First-principles data

* monoclinic Hf0.5Zr0.5O2, space group P21/c, doped with cadmium (9.38% of cation sites) and containing 4.69% compensating oxygen vacancies, zero pressure, one Zr15Hf14Cd3O61 SQS: r²SCAN+rVV10 mean Born effective charge of Cd 2.48 e, mean Born effective charge of Hf 5.10 e, mean Born effective charge of Zr 5.20 e, mean Born effective charge of O -2.57 e
* Cd-doped tetragonal (P42/nmc) HfO2 with Cd on 3.12% of cation sites and compensating vacancies on 1.56% of O sites, zero pressure, one Hf31CdO63 SQS: r²SCAN+rVV10 (remark: the cell is held, and may deform if free) mean Born effective charge of Cd 2.54 e, mean Born effective charge of Hf 5.24 e, mean Born effective charge of O -2.62 e